Simulation summary

With DFT (PBEsol), we obtain for a neutral vanadium interstitial in ordered ZrVGe<sub>0.5</sub>Si<sub>0.5</sub> (P4mm) (24 atoms/cell) a density of states within about 0.4 eV of the Fermi level of 0.572 states/eV per atom.

Calculations on the (010) facet of VNbO<sub>5</sub> (Cm) (film thickness 9.2 Å) with hybrid DFT (HSE06) yield an ionization potential of 7.8 eV.

With DFT (PBE), we obtain for Fe<sub>2</sub>Mn (P-3m1) a net moment of 1.7 μB per atom.

Calculations on neutral antisite sulfur on the gallium sublattice (S<sub>Ga</sub>) in a sheet of GaS (gallium monosulfide) (36-atom host supercell, S-rich regime) with DFT (PBE) yield a defect formation energy of 1.7 eV.

With DFT (r2SCAN), we obtain for Al<sub>3</sub>Co (P4/mmm) a lattice constant a of 2.731 Å and a lattice constant c of 7.397 Å.

With revPBE+D3(BJ), we obtain for a sheet of CdCl2 (R-3m) (1 layer) a cleavage energy of 0.3 J/m².

With DFT (PBEsol), we obtain for Hf<sub>2</sub>CN (Pmmn) a density of states within about 0.2 eV of the Fermi level of 0.181 states/eV per atom.

With MACE-MPA-0 (machine-learned potential), we obtain for DyMn2Si2 (I4/mmm) a volume of 16 Å³ per atom.

Calculations on a neutral Bi vacancy (site 3 of 3) in nevskite (BiSe) (P-3m1) (36-atom cell, Bi-rich) with DFT-LDA (remark: doubtful: it includes the strain energy of another functional's geometry) yield a defect formation energy of 2.5 eV.

Calculations on a gallium atom occupying a boron lattice site (Ga<sub>B</sub>) (next to 1 N) in B<sub>2</sub>NP (R3m) (on 1 of 26 sublattice sites) with PBE0 yield a calculated widest gap near the Fermi level of 1.733 eV and a calculated gap between filled and empty levels of 1.733 eV.

Calculations on the (100) surface of MoReNi4 (C2/m) (11.5 Å film) with DFT (PBE) yield a surface energy of 2.5 J/m².

Calculations on a neutral selenium vacancy (V<sub>Se</sub>) (site 1 of 3) in WNbSSe<sub>3</sub> (P3m1) (24 atoms/cell) with PBE+D3(BJ) (remark: doubtful) yield a density of states within about 0.4 eV of the Fermi level of 0.458 states/eV per atom.

Calculations on a neutral Al vacancy (site 2 of 3) in InGa2Al3N6 (P3m1) (36-atom cell) with DFT (PBE) yield a mean outward shift of the defect site's first shell of neighbours of 0.357 Å and a largest shift of a host atom of 0.385 Å.

With DFT (PBEsol), we obtain for ordered CdAs<sub>0.5</sub>P<sub>1.5</sub> (C2) a lattice constant a of 9.021 Å, a lattice constant b of 7.591 Å and a lattice constant c of 4.486 Å.

Calculations on ordered TiSi<sub>0.5</sub>Ge<sub>0.5</sub> (P-6m2) with DFT (PBE) yield a mean Fermi velocity of 3.109 10⁵ m/s.

Calculations on the (11-20) surface of MgZnO2 (R3m) (4.9 Å film) with DFT-LDA yield an ionization potential of 5.8 eV.